DFT (r2SCAN) run on titanium aluminum carbide (Ti2AlC) in #194, Sn diffusion via vacancies, replacing aluminum, with an aluminum-site vacancy as its partner finished: magnetic moment of Sn at the transition state = 0.01 μ_B, defect relaxation volume in the saddle-point configuration = 5.6 Å^3, nearest tin-titanium distance at the transition state = 2.87 Å, nearest tin-aluminum distance at the transition state = 3.11 Å